First-principles data

formula, space group, theory, formation energy [eV/atom]
BaPrCuFeO5, P4mm, r2SCAN+U, -2.4